Simulation summary

According to SevenNet-l3i5 (machine-learned potential), a (11-20)-oriented surface of norsethite BaMgC2O6 (R-3m) (d_slab = 5.0 Å) has a surface energy of 0.70 J/m^2. According to AM05, a (111)-oriented surface of bcc Fe (Im-3m) (d_slab = 7.2 Å) (remark: doubtful: it includes the strain energy of another functional's geometry) has a surface energy of 3.49 J/m^2. Experimentally, Fe (Im-3m) has a mean surface energy of 2 J/m² (rounded value).